Task: estimate the a mean-field microkinetic model on rev-vdW-DF2 (worse than guessing on published processes) result for thermal-mode ALD Ru on Ru(0001) (precursor: Ru3(CO)12, co-reactant: NH3) (doses: 10 Pa for 2 s then 100 Pa for 10 s, with 5 s purges) (remark: this model missed its lab check; the model has no sink for the precursor's carbon, so any that stays limits growth; unlimited, CVD-like growth from an endless supply of gas).
Answer: net Ru gain per ALD cycle at a substrate temperature of 100 °C 1.7 atoms/nm²